{"compound": "amorphous InGaZnO4 of low density (5.53 g/cm³)", "system": "O atom (neighbours Ga at 1.83 Å (which has 4 O), Zn at 2.00 Å (5 O), In at 2.12 Å (4 O); 2.41 Å from the defect) at an O vacancy holding one H (charge 0; as H on metal; the missing O was bonded to 1 In and 2 Ga; nearest metals Ga at 1.7 Å, In at 2.3 Å, Ga at 2.5 Å, Ga at 3.5 Å and Zn at 3.6 Å)", "method": "r2SCAN meta-GGA", "remark": "not checked against measurements; a learned potential made the glass; it may ionize in a larger cell; this form is never the stable one in HSE06", "isotropic ¹⁷O hyperfine constant a_iso [MHz]": -51.6, "smallest-magnitude principal value of the ¹⁷O hyperfine tensor [MHz]": -41.8, "oxygen-17 principal hyperfine parameter A of intermediate magnitude [MHz]": -41.9, "principal ¹⁷O hyperfine coupling constant of largest magnitude [MHz]": -71.2}